Simulation summary

Q: What does HSE06 give for BiCl₃ [Cmcm, No. 63]?
A: The computed band gap is 3.77 eV.

Q: What does r2SCAN+rVV10 give for Cs3Mg2ZnBi3 [Cmme]?
A: The computed band gap is 0.42 eV.